GFN1-xTB (tight binding) predicts that monoclinic GeSi3 [P21/m] has an average volume per atom of 22.5 Å³/atom.